DFT results

Compound	Symmetry	experimental value	Theory	Result
ScAgTiSe4	Imma	-	DFT (r2SCAN)	volumetric mass density 5.142 g/cc; mean NN distance 2.591 Å; a 7.643 Å; unit-cell parameter b 7.906 Å; lattice constant c 11.04 Å; average distance from Se to its 4 nearest neighbors 2.630 Å
tetragonal TiIrRh<sub>2</sub>	P4/mmm, no. 123	-	DFT (r2SCAN)	volumetric mass density 13.12 g/cc; mean NN distance 2.707 Å; average distance from Ir to its 12 nearest neighbors 2.712 Å; average distance from Rh to its 12 nearest neighbors 2.712 Å
tetragonal YMoO<sub>4</sub>	I4<sub>1</sub>/amd, no. 141	-	DFT (r2SCAN)	volumetric mass density 4.824 g/cc; mean NN distance 1.904 Å; a 7.187 Å; lattice constant c 6.635 Å; average distance from Y to its 8 nearest neighbors 2.381 Å
tetragonal Hf<sub>5</sub>ScRu<sub>4</sub>Ga<sub>2</sub>	I4/mmm, no. 139	-	DFT (r2SCAN)	volumetric mass density 11.89 g/cc; mean NN distance 2.788 Å; a 4.627 Å; lattice constant c 19.32 Å; average distance from Sc to its 14 nearest neighbors 3.005 Å; average distance from Hf to its 14 nearest neighbors 3.006 Å
tetragonal Cs<sub>3</sub>KV<sub>4</sub>N<sub>8</sub>	P-4m2, no. 115	-	hybrid DFT (HSE06)	volumetric mass density 4.455 g/cc; mean NN distance 2.187 Å; a 5.835 Å; lattice constant c 8.251 Å; average distance from Cs to its 20 nearest neighbors 3.485 Å; average distance from K to its 20 nearest neighbors 3.471 Å
Ta2CoNi5Al4	I4/mmm	-	DFT (r2SCAN)	volumetric mass density 9.182 g/cc; mean NN distance 2.484 Å; a 3.981 Å; lattice constant c 18.77 Å; average distance from Co to its 8 nearest neighbors 2.460 Å; average distance from Ni to its 8 nearest neighbors 2.551 Å
triclinic La<sub>4</sub>In<sub>3</sub>GaO<sub>12</sub>	P-1, no. 2	-	hybrid DFT (HSE06)	volumetric mass density 7.140 g/cc; mean NN distance 2.145 Å; a 5.658 Å; unit-cell parameter b 5.857 Å; lattice constant c 8.152 Å; average distance from In to its 6 nearest neighbors 2.163 Å
orthorhombic VMo<sub>3</sub>Ru<sub>12</sub>	Imm2, no. 44	-	DFT (PBEsol)	volumetric mass density 11.79 g/cc; mean NN distance 2.646 Å; a 5.424 Å; unit-cell parameter b 8.586 Å; lattice constant c 9.380 Å; average distance from V to its 12 nearest neighbors 2.671 Å
orthorhombic La<sub>2</sub>Pt<sub>2</sub>GaGe<sub>5</sub>	Amm2, no. 38	-	DFT (r2SCAN)	volumetric mass density 9.034 g/cc; mean NN distance 2.639 Å; a 6.375 Å; unit-cell parameter b 6.372 Å; lattice constant c 9.963 Å; average distance from Ga to its 4 nearest neighbors 2.617 Å
TaV5Nb	P-1	-	DFT (r2SCAN)	volumetric mass density 8.528 g/cc; mean NN distance 2.552 Å; a 5.374 Å; unit-cell parameter b 6.842 Å; lattice constant c 6.900 Å; average distance from Ta to its 8 nearest neighbors 2.710 Å
K4Pt2Te3Se	Cm	-	hybrid DFT (HSE06)	volumetric mass density 5.287 g/cc; mean NN distance 2.925 Å; a 8.798 Å; unit-cell parameter b 10.27 Å; lattice constant c 7.856 Å; conventional unit-cell parameter β 116.9 degrees
Mn2Pd3Ag5Au	Cm	-	DFT (PBEsol)	volumetric mass density 11.28 g/cc; mean NN distance 2.768 Å; a 8.862 Å; unit-cell parameter b 3.955 Å; lattice constant c 10.18 Å; conventional unit-cell parameter β 105.9 degrees
rhombohedral BeZn<sub>3</sub>Te<sub>3</sub>S	R3m, no. 160	-	DFT (PBEsol)	volumetric mass density 5.340 g/cc; mean NN distance 2.358 Å; a 8.189 Å; lattice constant c 9.959 Å; average distance from Te to its 4 nearest neighbors 2.565 Å; average distance from S to its 4 nearest neighbors 2.334 Å
Eu2Ca4Sn5Pb3	C2	-	DFT (PBEsol)	volumetric mass density 6.506 g/cc; mean NN distance 3.052 Å; a 6.397 Å; unit-cell parameter b 20.93 Å; lattice constant c 6.411 Å; conventional unit-cell parameter β 93.04 degrees
tetragonal PbSiGe<sub>6</sub>	I-4, no. 82	-	DFT (r2SCAN)	volumetric mass density 5.727 g/cc; mean NN distance 2.473 Å; a 5.795 Å; lattice constant c 11.59 Å; average distance from Si to its 4 nearest neighbors 2.433 Å; average distance from Pb to its 4 nearest neighbors 2.673 Å
orthorhombic MgCdAgCu	F222, no. 22	-	DFT (r2SCAN)	volumetric mass density 7.588 g/cc; mean NN distance 2.850 Å; average distance from Ag to its 12 nearest neighbors 2.878 Å; average distance from Cd to its 12 nearest neighbors 2.878 Å
A15 Ta<sub>3</sub>Au	-	a = 5.222 Å (Cr3Si type)	DFT (r2SCAN)	volumetric mass density 17.37 g/cc; mean NN distance 2.682 Å; a 5.210 Å; average distance from Ta to its 14 nearest neighbors 3.028 Å
tetragonal ScAlV<sub>2</sub>O<sub>8</sub>	I-4m2, no. 119	-	hybrid DFT (HSE06)	volumetric mass density 3.828 g/cc; mean NN distance 1.747 Å; a 6.502 Å; lattice constant c 6.193 Å; average distance from Sc to its 8 nearest neighbors 2.239 Å; average distance from Al to its 8 nearest neighbors 2.171 Å
triclinic ordered SnSe<sub>0.625</sub>S<sub>0.375</sub>	P1, no. 1	-	r2SCAN+rVV10	volumetric mass density 5.678 g/cc; mean NN distance 2.669 Å; a 7.566 Å; unit-cell parameter b 7.588 Å; lattice constant c 8.231 Å; average distance from S to its 3 nearest neighbors 2.654 Å
TiPtAu7	Imm2	-	DFT (r2SCAN)	volumetric mass density 17.43 g/cc; mean NN distance 2.757 Å; a 3.903 Å; unit-cell parameter b 9.013 Å; lattice constant c 8.785 Å; average distance from Pt to its 12 nearest neighbors 2.904 Å
monoclinic LaYBiSc<sub>3</sub>O<sub>9</sub>	Cm, no. 8	-	DFT (r2SCAN)	volumetric mass density 5.957 g/cc; mean NN distance 2.153 Å; a 13.83 Å; unit-cell parameter b 3.400 Å; lattice constant c 8.604 Å; conventional unit-cell parameter β 99.48 degrees
monoclinic Sc<sub>3</sub>InGa<sub>2</sub>Al<sub>4</sub>N<sub>10</sub>	C2, no. 5	-	hybrid DFT (HSE06)	volumetric mass density 4.348 g/cc; mean NN distance 1.969 Å; a 4.583 Å; unit-cell parameter b 23.17 Å; lattice constant c 4.582 Å; conventional unit-cell parameter β 90.05 degrees
monoclinic Cu<sub>4</sub>C<sub>4</sub>N<sub>4</sub>Se<sub>3</sub>S	Cm, no. 8	-	hybrid DFT (HSE06)	volumetric mass density 3.289 g/cc; mean NN distance 1.507 Å; a 23.36 Å; unit-cell parameter b 4.048 Å; lattice constant c 7.021 Å; conventional unit-cell parameter β 107.4 degrees
orthorhombic Co<sub>4</sub>V<sub>2</sub>SiGe<sub>3</sub>	Amm2, no. 38	-	DFT (r2SCAN)	volumetric mass density 7.169 g/cc; mean NN distance 2.340 Å; a 5.222 Å; unit-cell parameter b 5.211 Å; lattice constant c 9.934 Å; average distance from Si to its 5 nearest neighbors 2.228 Å
monoclinic TiCr<sub>3</sub>C<sub>2</sub>N<sub>2</sub>	C2/m, no. 12	-	DFT (r2SCAN)	volumetric mass density 6.158 g/cc; mean NN distance 2.035 Å; average distance from Ti to its 6 nearest neighbors 2.096 Å
Zn4AsP7	P1	-	DFT (r2SCAN)	volumetric mass density 3.824 g/cc; mean NN distance 2.244 Å; a 5.045 Å; unit-cell parameter b 5.143 Å; lattice constant c 9.259 Å; average distance from P to its 4 nearest neighbors 2.294 Å
rock-salt magnesia	-	density = 3.6 g/cm³ (periclase, cubic)	r2SCAN+D3(BJ)	volumetric mass density 3.679 g/cc; mean NN distance 2.087 Å; average distance from Mg to its 2 nearest neighbors 2.087 Å
orthorhombic Nb<sub>3</sub>Cd<sub>2</sub>	Fmmm, no. 69	-	DFT (r2SCAN)	volumetric mass density 8.703 g/cc; mean NN distance 2.859 Å; average distance from Nb to its 8 nearest neighbors 2.856 Å
trigonal Ti<sub>4</sub>CuNiAl<sub>6</sub>	P-3m1, no. 164	-	DFT (PBEsol)	volumetric mass density 4.472 g/cc; mean NN distance 2.563 Å; a 5.114 Å; lattice constant c 7.798 Å; average distance from Ni to its 6 nearest neighbors 2.431 Å; average distance from Cu to its 6 nearest neighbors 2.482 Å
monoclinic CdBe<sub>2</sub>SeS<sub>2</sub>	Cc, no. 9	-	hybrid DFT (HSE06)	volumetric mass density 4.148 g/cc; mean NN distance 2.205 Å; a 6.468 Å; unit-cell parameter b 11.28 Å; lattice constant c 6.307 Å; conventional unit-cell parameter β 107.9 degrees
monoclinic Ca<sub>3</sub>MgMo<sub>4</sub>O<sub>16</sub>	C2, no. 5	-	DFT (r2SCAN)	volumetric mass density 4.398 g/cc; mean NN distance 1.885 Å; a 10.07 Å; unit-cell parameter b 11.51 Å; lattice constant c 7.000 Å; conventional unit-cell parameter β 133.2 degrees
orthorhombic InGa<sub>2</sub>Y<sub>2</sub>ScN<sub>6</sub>	Amm2, no. 38	-	DFT (r2SCAN)	volumetric mass density 5.465 g/cc; mean NN distance 2.106 Å; a 4.703 Å; unit-cell parameter b 3.711 Å; lattice constant c 19.54 Å; average distance from Sc to its 5 nearest neighbors 2.172 Å